| crystal | space group | functional | remark | result | experiment |
|---|---|---|---|---|---|
| Fm-3m CdF2(110) on Fd-3m La2Hf2O7(110) | - | r2SCAN+rVV10 | - | work of separation W_sep 1.27 J/m^2; minimum interfacial distance 2.18 Å; dipole-induced potential shift at the interface 0.687 eV | - |
| Fm-3m SrSe(100) on F-43m ScPdSb(110), fit 2 | - | r2SCAN+rVV10 with HSE06 band edges | - | VBO (film relative to the substrate) -2.03 eV; CBO (film relative to the substrate) 0.514 eV | - |
| Pm-3m TaIr3(110) on I-42d ZnSiAs2(110) | - | r2SCAN+rVV10 with HSE06 band edges | this method failed a lab check: a barrier's change between two metals on one substrate | Schottky barrier to the conduction band 1.27 eV; Schottky barrier to the valence band 0.426 eV | - |
| PtSTe on WS2 | - | r2SCAN+rVV10 | - | interlayer binding energy 16.1 meV/Å^2; interlayer distance 3.62 Å; interface dipole (ID) -0.0968 eV | - |
| tetragonal aluminum antimonate (AlSbO4) | I4_1md, #109 | DFT-r2SCAN | - | magnetization M 0.00 μB/atom | - |
| tetragonal Au2 La4 O9 | P-42_1c, #114 | DFT-r2SCAN | - | formation energy from the elements -2.60 eV atom⁻¹ | - |
| junction between Ga0.625In0.375As and Ga0.625Al0.375As (substrate: In0.125Al0.875As(001)) | - | HSE06 with spin–orbit coupling | - | CBO (second layer relative to the first layer) 0.594 eV; VBO (first layer relative to the second layer) 0.273 eV; theoretical band gap of the first layer 0.788 eV; theoretical band gap of the second layer 1.66 eV | - |
| TaN(11-20) (P-6m2) contact on GaN(11-20) (P6_3mc) | - | r2SCAN+rVV10 with HSE06 band edges | this method failed a lab check: a barrier's change between two metals on one substrate | Schottky barrier to the conduction band 1.27 eV; Schottky barrier to the valence band 1.93 eV | TaN on GaN: Schottky barrier for electrons = 0.7 eV (approximate value) |